First-principles data

H interstitial in amorphous In-W-O (In:W = 5:1), averaged across sites by HISS + transition-state theory with r2SCAN prefactors (remark: a learned potential made the glass; not checked against measurements; in r2SCAN it would probably ionise first at some sites) => log10 of the hop rate (s⁻¹) for the lowest-barrier jump of metal-bound H to form a hydroxyl, charge state -1, 100 °C -1.8, log10 of the hop rate (s⁻¹) for the lowest-barrier jump of metal-bound H to form a hydroxyl, charge state -1, 250 °C 2.5, log10 of the hop rate (s⁻¹) for the lowest-barrier jump of metal-bound H to form a hydroxyl, charge state -1, 400 °C 4.8
H interstitial in amorphous In-Ge-O (In:Ge = 5:1), averaged across sites by HSE06 (relaxed in HSE06) + transition-state theory with r2SCAN prefactors (remark: a learned potential made the glass; not checked against measurements) => log10 of the proton hop rate (s⁻¹) to another O, lowest-barrier hop, charge state +1, 100 °C 5.8, log10 of the proton hop rate (s⁻¹) to another O, lowest-barrier hop, charge state +1, 250 °C 7.7
molecular O2 at an interstitial site in a-InGaZnO4 generated with a cooling rate of 270 K/ps, mean over near-void sites by HISS + transition-state theory with r2SCAN prefactors (remark: a learned potential made the glass; not checked against measurements; it may sooner change its charge at most sites; a lower hop is often missed; one hop doesn't show how mobile it is) => log10 of the lowest-barrier hop rate per second for O2 migration, charge 0, at 100 °C -10.4, log10 of the lowest-barrier hop rate per second for O2 migration, charge 0, at 250 °C -4.0, log10 of the lowest-barrier hop rate per second for O2 migration, charge 0, at 400 °C -0.5
an interstitial O2 molecule in amorphous Ga-Zn oxide (Ga:Zn = 1:5), mean over sites beside voids by r2SCAN + transition-state theory (remark: a learned potential made the glass; not checked against measurements; it may sooner change its charge at most sites; a lower hop is often missed; one hop doesn't show how mobile it is) => log10 of the lowest-barrier hop rate per second for O2 migration, charge 0, at 100 °C -8.7, log10 of the lowest-barrier hop rate per second for O2 migration, charge 0, at 250 °C -2.6, log10 of the lowest-barrier hop rate per second for O2 migration, charge 0, at 400 °C 0.8